Computed values

- GaSc3 (P6_3/mmc, hexagonal): PBEsol shear modulus 38 GPa, Young's modulus 96 GPa
- Hf3TlN2 (P6_3/mmc, hexagonal): r2SCAN shear modulus 100 GPa, Young's modulus 253 GPa
- B2 ZnAu (Pm-3m, cubic): r2SCAN shear modulus 23 GPa, Young's modulus 65 GPa
- In2Nb5 (C2/m, monoclinic): r2SCAN shear modulus 54 GPa, Young's modulus 145 GPa
- CaB6O10 (P2_1/c, monoclinic): r2SCAN shear modulus 40 GPa, Young's modulus 101 GPa
- Au5Sn2 (C2/m): r2SCAN shear modulus 13 GPa, Young's modulus 37 GPa
- Ce4OsIr (C2/c): r2SCAN+rVV10 shear modulus 20 GPa, Young's modulus 52 GPa
- MnNiCuO4 (P4_122, tetragonal): r2SCAN+U shear modulus 66 GPa, Young's modulus 176 GPa
- ordered GeTe0.2Se0.8 (R3m, rhombohedral): r2SCAN+rVV10 shear modulus 27 GPa, Young's modulus 65 GPa
- Mo2Ho2C3 (C2/m, monoclinic): r2SCAN shear modulus 109 GPa, Young's modulus 270 GPa
- Ag11Ba3 (Immm, orthorhombic): r2SCAN shear modulus 19 GPa, Young's modulus 51 GPa
- Sc7GeS5 (Cmcm, orthorhombic): r2SCAN shear modulus 55 GPa, Young's modulus 139 GPa
- Ba2VO4 (I4/mmm): r2SCAN+U shear modulus 51 GPa, Young's modulus 130 GPa
- CaZrNi2As2 (P63/mmc): r2SCAN+rVV10 shear modulus 56 GPa, Young's modulus 143 GPa
- D019 Ti3Ga (P63/mmc), no spin: r2SCAN shear modulus 59.4 GPa, Young's modulus 154 GPa
- Nb5W4 (I4/mmm): r2SCAN shear modulus 69 GPa, Young's modulus 187 GPa